full matrix elements in PBEsol, on HSE06's bands gives GaO (gallium(II) oxide) [Pbca] (carriers: electrons) an electron mobility μe (full matrix elements) of 240 cm²/(V s).
full matrix elements in PBEsol, on HSE06's bands gives BaMg2BiSb [P2/m] an electron mobility μe (full matrix elements) of 110 cm²/(V s).
full matrix elements in PBEsol, on HSE06's bands predicts that AlCuTeSe [I212121] (carriers: electrons) has an electron mobility μe (full matrix elements) of 1600 cm²/(V s).
full matrix elements in PBEsol, on HSE06's bands predicts that silver indium aluminum selenide (Ag2InAlSe4) [I-4] (carriers: electrons) has an electron mobility μe (full matrix elements) of 780 cm²/(V s).
full matrix elements in PBEsol, on HSE06's bands gives LiHoS2 [Fd-3m] an electron mobility μe (full matrix elements) of 66 cm²/(V s).
full matrix elements in PBEsol, on HSE06's bands gives cesium praseodymium sulfide (CsPrS2) [R-3m] an electron mobility μe (full matrix elements) of 45 cm²/(V s) and a mobility of holes computed using the full matrix elements of 11 cm²/(V s).
full matrix elements in PBEsol, on HSE06's bands gives BeAg2GeSe4 [I-4] (carriers: electrons) an electron mobility μe (full matrix elements) of 820 cm²/(V s).